Simulation summary

crystal  space group  case  functional  WF [eV]
Pt3InSn  R-3m  (10-17) surface  DFT (r2SCAN)  4.7